Calculated properties

Q: What does r²SCAN give for tetragonal AgPt$_{2}$Ca$_{3}$ in P4/mmm?
A: The ε$_{2}$ at 3 eV excluding the intraband (Drude) term is 4.7 and the ε$_{2}$ at 5 eV excluding the intraband (Drude) term is 4.1.

Q: What does r2SCAN+rVV10 shifted to the HSE06 gap give for rhombohedral U$_{3}$SrCs$_{2}$S$_{8}$ in R3m?
A: The computed onset–gap separation (E$_{onset}$ − E$_{gap}$) is 0.34 eV, the photon energy at which the direct absorption coefficient reaches 10 μm⁻¹ is 2.72 eV, the absorption coefficient at 589 nm from direct transitions is 0.00 per μm and the maximum theoretical PV efficiency for a 0.5-micrometer-thick absorber (direct absorption only) is 8.2 %.

Q: What does r2SCAN+rVV10 give for monoclinic AlY$_{6}$Se$_{3}$ in P2$_{1}$/m?
A: The formation energy is -1.26 eV per atom.

Task: estimate the r²SCAN result for monoclinic RbZnH$_{2}$Se$_{2}$O$_{6}$Br in P2/c.
Answer: 4p-projected electron count per Se site in the occupied bands 2.1, selenium 4p band centre (filled states only, valence band top at zero) -4.83 eV, 4p-projected electron count per Br site in the occupied bands 5.7, bromine 4p band centre (filled states only, valence band top at zero) -0.80 eV, 2p-projected electron count per O site in the occupied bands 4.9 and oxygen 2p band centre (filled states only, valence band top at zero) -3.03 eV

Q: What does r²SCAN give for tetragonal Al$_{2}$FeMn in P4/mmm?
A: The 3d-projected electron count per Mn site in the occupied bands is 5.8, the barycentre of the filled part of the Mn 3d band referenced to the Fermi energy is -2.51 eV, the 3d-projected electron count per Fe site in the occupied bands is 6.8, the barycentre of the filled part of the Fe 3d band referenced to the Fermi energy is -2.48 eV, the 3p-projected electron count per Al site in the occupied bands is 2.5 and the barycentre of the filled part of the Al 3p band referenced to the Fermi energy is -3.86 eV.

Task: estimate the r2SCAN shifted to the HSE06 gap result for orthorhombic YSb$_{3}$O$_{9}$ in Cmcm.
Answer: photon energy at which the direct absorption coefficient reaches 1 μm⁻¹ 4.40 eV, computed onset–gap separation (E$_{onset}$ − E$_{gap}$) 0.86 eV, photon energy at which the direct absorption coefficient reaches 10 μm⁻¹ 5.13 eV, absorption coefficient at 589 nm from direct transitions 0.00 per μm and maximum theoretical PV efficiency for a 0.5-micrometer-thick absorber (direct absorption only) 0.0 %

Task: estimate the r²SCAN result for orthorhombic Ti$_{3}$C in Immm.
Answer: volume-normalised absorption cross-section of a small spherical particle in water over 400–700 nm 15 μm²/μm³ and volume-normalised absorption cross-section of a small spherical particle in water over 700–1350 nm 5.9 μm²/μm³

Q: What does r²SCAN give for orthorhombic SnSc$_{4}$SbO in Cmcm?
A: The computed energy gap including spin-orbit interaction is 0.00 eV.